DFT results

tetragonal MoPd3Pt12 [P4/mmm, tetragonal] by r2SCAN meta-GGA -> magnetization M 0.1 μB/atom